DFT results

r2SCAN run on hexagonal scandium monoselenide [P63/mmc] finished: daylight through a 10 nm film = 68 %, width of hyperbolic range = 0.00 eV, mean interband ε2 from 800 to 2500 nm = 20